{"compound": "tetragonal SrTiO3", "system": "Ru_{Ti} center, M_tot = 2 μ_B at q = +2, M_tot = 3 μ_B at q = +1", "method": "r²SCAN + one-dimensional multiphonon theory with HSE06 coupling", "remark": "depends on the cell's size; may include a distortion of the host itself; from an extrapolated curve; such values missed their lab check badly, and real capture can be far faster", "direct multiphonon capture cross-section at 300 K (hole capture at charge +1) [cm²]": 7.1e-18}
{"compound": "GaAs", "system": "O_{As}-Va_{As} pair, spin state with total moment 0 μB for defect charge +2 and 1 μB for defect charge +1, metastable form of the defect at charge +2", "method": "HISS + one-dimensional multiphonon theory with HSE06 coupling", "remark": "one charge is never the lowest (negative U); from an extrapolated curve; such values missed their lab check badly, and real capture can be far faster", "direct multiphonon capture cross-section at 300 K (hole capture at charge +1) [cm²]": 1.5e-15}
{"compound": "hexagonal La2O3", "space_group": "P-3m1", "system": "Ge_{La} center, spin state with total moment 1 μB for defect charge 0 and 0 μB for defect charge -1, metastable form of the defect at charge -1", "method": "r²SCAN + one-dimensional multiphonon theory with HSE06 coupling", "remark": "one charge is never the lowest (negative U); the host also self-traps holes; other routes probably dominate; such values missed their lab check badly, and real capture can be far faster", "direct multiphonon capture cross-section at 300 K (hole capture at charge -1) [cm²]": 1e-14}
{"compound": "InGaZnO4", "space_group": "P2/m", "system": "Sn_{In}-Va_{Zn} pair, cation-ordered model, 6-fold O-coordinated In site, mean neighbour distance 2.19 Å, spin moment 1 μB at charge 0 and 0 μB at charge -1", "method": "HSE06 + one-dimensional multiphonon theory", "remark": "one charge is never the lowest (negative U); the carrier changes its orbital on the way; such values missed their lab check badly, and real capture can be far faster", "direct multiphonon capture cross-section at 300 K (electron capture at charge 0) [cm²]": 1.7e-18, "direct multiphonon capture cross-section at 150 K (electron capture at charge 0) [cm²]": 5.4e-19, "direct multiphonon capture cross-section at 450 K (electron capture at charge 0) [cm²]": 3.4e-18, "direct multiphonon capture coefficient at 300 K (electron capture at charge 0) [cm³/s]": 4.1e-11, "activation energy of the capture cross-section near 300 K (electron capture at charge 0) [eV]": 0.05}
{"compound": "wurtzite ZnO", "space_group": "P63mc", "system": "N on O's site next to a vacancy of Zn, net spin 2 μB at charge -1 and 1 μB at charge -2", "method": "HSE06 + one-dimensional multiphonon theory", "remark": "one charge is never the lowest (negative U); the carrier changes its orbital on the way; such values missed their lab check badly, and real capture can be far faster", "direct multiphonon capture cross-section at 300 K (electron capture at charge -1) [cm²]": 2.5e-18, "direct multiphonon capture cross-section at 150 K (electron capture at charge -1) [cm²]": 8.2e-19, "direct multiphonon capture cross-section at 450 K (electron capture at charge -1) [cm²]": 3.9e-18, "direct multiphonon capture coefficient at 300 K (electron capture at charge -1) [cm³/s]": 6e-11, "activation energy of the capture cross-section near 300 K (electron capture at charge -1) [eV]": 0.03}
{"compound": "β-Si3N4", "space_group": "P63/m", "system": "C on N's site next to a vacancy of N, on the N site with 3 Si neighbours at a mean 1.74 Å and the N site with 3 Si neighbours at a mean 1.74 Å, net spin 1 μB at charge -1 and 0 μB at charge -2, in a metastable form at charge -1", "method": "DD-r²SCAN + one-dimensional multiphonon theory with HSE06 coupling", "remark": "the pair isn't bound at some charges; depends on where the coupling is taken; such values missed their lab check badly, and real capture can be far faster", "direct multiphonon capture cross-section at 300 K (electron capture at charge -1) [cm²]": 1.1e-23}
{"compound": "hafnon (HfSiO4)", "system": "Ni_{Hf} center, M_tot = 3 μ_B at q = +1, M_tot = 2 μ_B at q = 0", "method": "HISS + one-dimensional multiphonon theory with HSE06 coupling", "remark": "such values missed their lab check badly, and real capture can be far faster", "direct multiphonon capture cross-section at 300 K (hole capture at charge 0) [cm²]": 3.7e-16}
{"compound": "wurtzite AlN", "space_group": "P63mc", "system": "Sr on Al's site, net spin 2 μB at charge +1 and 1 μB at charge 0", "method": "r²SCAN + one-dimensional multiphonon theory with HSE06 coupling", "remark": "such values missed their lab check badly, and real capture can be far faster", "direct multiphonon capture cross-section at 300 K (hole capture at charge 0) [cm²]": 6.1e-15}
{"compound": "HfZrO4", "space_group": "Pc", "system": "C on O's site, on the O site with 2 Hf + 2 Zr neighbours at a mean 2.19 Å, net spin 0 μB at charge +2 and 1 μB at charge +1, in a metastable form at charge +2", "method": "DD-r²SCAN + one-dimensional multiphonon theory with HSE06 coupling", "remark": "one charge is never the lowest (negative U); the host also self-traps holes; such values missed their lab check badly, and real capture can be far faster", "direct multiphonon capture cross-section at 300 K (hole capture at charge +1) [cm²]": 7.1e-23}
{"compound": "anatase TiO2", "space_group": "I41/amd", "system": "Cr_{Ti} center, M_tot = 2 μ_B at q = 0, M_tot = 3 μ_B at q = -1", "method": "DD-r²SCAN + one-dimensional multiphonon theory with HSE06 coupling", "remark": "the carrier changes its orbital on the way; the host also self-traps holes; from an extrapolated curve; other routes probably dominate; such values missed their lab check badly, and real capture can be far faster", "direct multiphonon capture cross-section at 300 K (hole capture at charge -1) [cm²]": 8.8e-18}
{"compound": "InP", "system": "Mo_{In} center, M_tot = 2 μ_B at q = +1, M_tot = 1 μ_B at q = 0", "method": "HSE06 + one-dimensional multiphonon theory", "remark": "other routes probably dominate; such values missed their lab check badly, and real capture can be far faster", "direct multiphonon capture cross-section at 300 K (electron capture at charge +1) [cm²]": 7.2e-21, "direct multiphonon capture cross-section at 150 K (electron capture at charge +1) [cm²]": 3.4e-21, "direct multiphonon capture cross-section at 450 K (electron capture at charge +1) [cm²]": 1.1e-20, "direct multiphonon capture coefficient at 300 K (electron capture at charge +1) [cm³/s]": 2.9e-13, "activation energy of the capture cross-section near 300 K (electron capture at charge +1) [eV]": 0.03}
{"compound": "cubic BAs", "space_group": "F-43m", "system": "H_{i} center, spin state with total moment 1 μB for defect charge 0 and 0 μB for defect charge -1, metastable form of the defect at charge -1", "method": "HISS + one-dimensional multiphonon theory with HSE06 coupling", "remark": "such values missed their lab check badly, and real capture can be far faster", "direct multiphonon capture cross-section at 300 K (electron capture at charge 0) [cm²]": 1.5e-15}